First-principles data

DFT (r2SCAN) run on α-AlF3 (No. 167) finished: total magnetic moment per atom = 0.00 μ_B/atom
DFT (r2SCAN) run on Co2Ni (No. 62) finished: total magnetic moment per atom = 1.46 μ_B/atom
DFT (r2SCAN) run on alpha-O5V2 finished: total magnetic moment per atom = 0.00 μ_B/atom
r²SCAN+U+rVV10 run on Fe9O24Ti7 (No. 1) (remark: the magnetic order is undecided) finished: total magnetic moment per atom = 0.70 μ_B/atom
HSEsol run on Se4Sn3Sr (No. 160) finished: total magnetic moment per atom = 0.00 μ_B/atom
DFT (r2SCAN) run on AgCu2PS4 (No. 31) finished: total magnetic moment per atom = 0.00 μ_B/atom
hybrid DFT (HSE06) run on AsInTeZn (No. 160) finished: total magnetic moment per atom = 0.00 μ_B/atom
DFT (r2SCAN) run on Al3LiY4 (No. 229) finished: total magnetic moment per atom = 0.00 μ_B/atom
DFT (PBEsol) run on La7Ni3 (No. 186) finished: total magnetic moment per atom = 0.00 μ_B/atom
DFT (r2SCAN) run on Hf2N2Y (No. 71) finished: total magnetic moment per atom = 0.00 μ_B/atom
r²SCAN+rVV10 run on HgCdBe2S4 (I-42m) finished: total magnetic moment per atom = 0.00 μ_B/atom
DFT (r2SCAN) run on K4O5Re (No. 79) finished: total magnetic moment per atom = 0.10 μ_B/atom